Calculated properties

Zr4GaC2 in Cmcm, face: (0 0 1), rich: Ga; DFT (r2SCAN); E_surf of the energetically preferred (001) termination in the Ga-rich limit: 1.73 J/m^2; work function of the most stable (001) termination in the Ga-rich limit: 3.82 eV